Computed values

GGA-PBEsol predicts that the (010) surface of Y6As5Bi (C2/m) (12.4 Å film) has a WF of 3.66 eV. GGA-PBEsol gives a (10-10)-oriented Al4 Pt1 Si1 surface (R-3m, #166) (6.1 Å thick) a WF of 4.36 eV.